According to DFT (r2SCAN), Pd3Pt2In2 (C2/m) has a density of states at the Fermi energy of 0.38 per eV per atom.